Ag2 Au1 Sn1 (P6̄m2) was studied in DFT (PBE), where its formation energy equals 0.08 eV per atom. Cu2 Ga1 In1 O4 (R3̄m) was studied in DFT-LDA, where its formation energy equals -1.36 eV per atom. HfZr2N3 (P-3m1) was studied in PET-OMat-S (machine-learned potential), where its formation energy equals -1.82 eV per atom. C1 Mo1 N2 Nb2 (P3m1) was studied in DFT (PBE), where its formation energy equals -0.78 eV per atom.